With HSEsol, we obtain for orthorhombic CTe2 (space group Cmce, orthorhombic) a calculated minimum direct band gap of 1.221 eV.